Simulation summary

InGaZnO4 (amorphous, low density, 5.24 g/cm³), O atom (bonded to 2 In and 1 Zn at 2.00 to 2.05 Å), sample 2, generated by quenching, no defect introduced by HSE06 on r²SCAN geometries (remark: such values missed their lab check; a learned potential made the glass) -> electric quadrupole coupling constant C_Q of the O-17 nucleus 4.77 MHz